DFT results

Task: estimate the HSE06 result for the (100) facet of intermetallic MgIrZn2 [I4/mmm, tetragonal] (film 7.6 angstroms in thickness).
Answer: work function 4.12 eV

Task: estimate the PBEsol result for a slab cut parallel to the (001) plane of intermetallic Au3Ag4 (thickness of about 12 Å, with substitution of the outermost Ag by Cd).
Answer: work function 4.34 eV

Q: What does HSE06 give for the (11-20) facet of BaLaPd2Sb2 (barium lanthanum palladium antimonide) [P-3m1, trigonal] (film 4.6 angstroms in thickness) (remark: doubtful: it includes the strain energy of another functional's geometry)?
A: The surface energy is 0.90 J/m².

Q: What does HSE12 give for the (10-10) surface of AgF [P63/mmc] (5.3 Å film) (remark: doubtful: the cell's symmetry or starting geometry may have kept it from a lower structure)?
A: The calculated smallest direct gap is 1.960 eV.
When bulk AgF (Fm-3m) is measured, the smallest direct gap is 4.63 eV (single crystal, direct transition at zone centre).

Q: What does HSE06 give for Cu substituting for Ag in AuAg2Sn [P4/mmm] (1 in 16) (remark: doubtful: it includes the strain energy of another functional's geometry)?
A: The substitution energy is 0.15 eV.

Task: estimate the optPBE-vdW result for the neutral point defect V_N in Ba3SnN (barium tin nitride) [P6_3/mmc, hexagonal] (vs. pure elements, 30 atoms/cell) (remark: doubtful: it includes the strain energy of another functional's geometry).
Answer: formation energy 0.69 eV

Q: What does PBEsol+DMFT give for the (0001) facet of intermetallic Pd3In [P6_3/mmc, hexagonal] (film 11.3 angstroms in thickness)?
A: The largest lasting moment of a d shell in the paramagnet is 0.025 μB, the largest instantaneous moment of a d shell is 0.663 μB and the mass enhancement of the quasiparticles is 1.038.

Task: estimate the PBEsol result for the (10-10) facet of intermetallic Sc3PtGa2Al3 [P-62m, hexagonal] (film 11.5 angstroms in thickness).
Answer: density of states within about 0.2 eV of the Fermi level 0.651 states/eV per atom

Task: estimate the PBEsol result for Cs3Au2Br (cesium gold bromide) [P4/mmm, tetragonal].
Answer: formation energy -0.75 eV per atom

Q: What does vdW-DF2 give for the point defect Mg_In in B2 PdIn (1 in every 16 substituted)?
A: The density of states within about 0.4 eV of the Fermi level is 0.402 states/eV per atom.

Task: estimate the HSEsol result for Hf2V2C3 (hafnium vanadium carbide) [C2/m, monoclinic].
Answer: density of states within about 0.4 eV of the Fermi level 0.280 states/eV per atom

Q: What does rVV10 give for a sheet of Hf2V2S4Te3Se?
A: The calculated band gap is 0.00 eV.